Computed values

β-ZrF$_4$(100) with one extra ZrF$_4$ unit, ligand transfer F* + HI → I* + HF, which hands I to the added Zr atom (originally bonded to 6 F), cell area 1.54 nm²
functional: r²SCAN+rVV10
length of the I–Zr bond formed in the reaction, in the product geometry: 2.73 Å

amorphous HfO2 with 6.7 OH per nm², Cl atom (bonded to Si, and to Hf of the surface) of intact adsorbed Si2Cl6, coverage 0.84 per nm²
functional: PBEsol ΔSCF on r²SCAN+rVV10 geometries
remark: its lab check passed, but had no case like this; one small patch, and a learned potential made the glass; at best metastable, as a reacted form is lower
BE(Cl 2p3/2) relative to E$_{vac}$ of the surface prior to adsorption (single-line experimental calibration): 202.87 eV

clean molybdenum (110) surface, ordered monolayer of the alcohol C8H18O (R-OH → RO* + ½ H2, R = octyl), 3.58 molecules/nm², 1 per cell
functional: rev-vdW-DF2
remark: this kind of calculation missed its lab check; such changes were mostly too negative
work function change upon coating: -1.66 eV

Cl-covered Ge(111), reaction GeCl2(g) + Cl* → GeCl3* (insertion in a surface bond) at a surface Ge atom, 1.25 nm² cell
functional: transition-state theory on r²SCAN+rVV10
remark: not checked against measurements
common logarithm of the barrier-crossing frequency per free site, in s⁻¹, from the gas at 1 Torr and 300 °C: -5.1
common logarithm of the barrier-crossing frequency per free site, in s⁻¹, from the gas at 1 Torr and 400 °C: -4.3
common logarithm of the barrier-crossing frequency per free site, in s⁻¹, from the gas at 1 Torr and 500 °C: -3.6
log10[k(300 °C)/s⁻¹], starting from the adsorbed state: 3.5
log10[k(400 °C)/s⁻¹], starting from the adsorbed state: 4.6
log10[k(500 °C)/s⁻¹], starting from the adsorbed state: 5.5

β-Ga$_2$O$_3$, Zn substituting for Ga neighboring the Li interstitial, charge +2, spin 1, on the Ga site with 4 O at a mean 1.84 Å, about Cs symmetry, nucleus: Zn with 4 O at 1.80 to 2.08 Å, 1 Ga at 2.50 Å and 1 Li at 2.50 Å, part of the defect, 2.99 Å from the atom with the most spin
functional: HSE
remark: the isotropic part lacks core polarization
⁶⁷Zn HFC tensor eigenvalue of least magnitude: 0.04 MHz
⁶⁷Zn principal hyperfine coupling constant (intermediate in magnitude): 0.12 MHz
⁶⁷Zn A-tensor principal value (largest by magnitude): 0.31 MHz

indium zinc oxide (amorphous, 2 In per 1 Zn), O atom (of those within 4 Å) whose 1s level changes most at an O vacancy (charge +2)
functional: LAK on r²SCAN geometries
remark: such values missed their lab check; a learned potential made the glass; some sites aren't minima in HSE06; some sites include a lasting rearrangement of the glass
mean magnitude of the ¹⁷O quadrupolar coupling constant C_Q over 35 sites: 2.94 MHz
smallest absolute ¹⁷O NQCC (C_Q) of 35 oxygen sites: 1.26 MHz
unsigned ¹⁷O QCC (C_Q), max. over 35 sites: 5.48 MHz
site-to-site variation in the absolute ¹⁷O quadrupole coupling constant C_Q (1σ, 35 sites): 1.16 MHz
mean magnitude of the ¹⁷O quadrupolar coupling constant C_Q over the 4 sites coordinated by 2 In and 1 Zn: 4.80 MHz
mean magnitude of the ¹⁷O quadrupolar coupling constant C_Q over the 3 sites coordinated by 2 In and 2 Zn: 2.01 MHz

gaseous Ru(allyl)(CO)3, name: (allyl)tricarbonylruthenium
functional: binary-encounter-Bethe (BEB) theory on G0W0 levels//ωB97X-D3(BJ)
remark: not checked against measurements
ionization rate constant K$_{iz}$ for Maxwellian electrons at T$_e$ = 2 eV: 8.7e-16 m³/s
ionization rate constant K$_{iz}$ for Maxwellian electrons at T$_e$ = 3 eV: 5.6e-15 m³/s
ionization rate constant K$_{iz}$ for Maxwellian electrons at T$_e$ = 5 eV: 3.2e-14 m³/s
ionization rate constant K$_{iz}$ for Maxwellian electrons at T$_e$ = 10 eV: 1.6e-13 m³/s

XeF$_2$ on fluorinated cubic bixbyite In$_2$O$_3$(111) with F_br at 3.4 nm⁻², adsorbed as the whole molecule, 0.56 per square nanometre
functional: r²SCAN+rVV10
remark: at best metastable, as a reacted form is lower in r2SCAN+rVV10
net Bader charge of the adsorbate: 0.02 e
adsorption-induced change in vacuum level, ΔE$_{vac}$: -0.28 eV